Calculated properties

HSE predicts that RbSb(010) (P21/c) (7.2 Å thick layer) (remark: doubtful: it includes the strain energy of another functional's geometry) has an E_surf of 0.29 J/m2.

HSE12 predicts that ordered Hf0.25Zr0.75Co (Pmmm) has a DOS within ~0.4 eV of E_F of 0.581 states/eV per atom.

r²SCAN gives NiHf2C(110) (Cmcm) (13.1 Å thick layer) an E_surf of 2.71 J/m2.

r²SCAN gives In3Y6O2(101) (I4/mmm) (9.1 Å thick layer) a work function Φ of 2.67 eV.

SevenNet-l3i5 (machine-learned potential) gives Ga2WHf2(100) (P4/mbm) (13.8 Å thick layer) an E_surf of 1.68 J/m2.

r2SCAN+rVV10 gives RhNb (Pmma) a DOS within ~0.4 eV of E_F of 0.927 states/eV per atom.

r²SCAN gives a neutral missing vanadium atom (14-fold site) in W5V8 (R-3m) (V-rich environment, 52 atoms per supercell) a formation enthalpy of 2.80 eV.

r2SCAN+SOC predicts that Y5SiSe5(100) (C2/m) (18.2 Å thick layer) has a work function Φ of 3.29 eV.